{"compound": "RbKSrCr2O8", "space_group": "R3m", "method": "DFT-r2SCAN", "remark": "doubtful: the cell and its end members may not have kept one structure", "energy of mixing from K2SrCr2O8 and Rb2SrCr2O8 in the R-3m structure [meV/atom]": 3.098}